First-principles data

DFT (r2SCAN) predicts that SiGe (F-43m) with V on 6.25% of the Si sites (1.5×10²¹ cm⁻³) (ordered alloy, periodic array of neutral dopants, at the undoped r2SCAN lattice, no spin-orbit coupling) (remark: not checked against measurements) has a shift on doping of the lowest level into which the valence band edge splits (majority spin) of -0.287 eV, a spectral weight of the lowest level into which the valence band edge splits (majority spin) of 77 %, a shift on doping of the second-lowest level into which the valence band edge splits (majority spin) of 1.761 eV and a spectral weight of the second-lowest level into which the valence band edge splits (majority spin) of 15 %.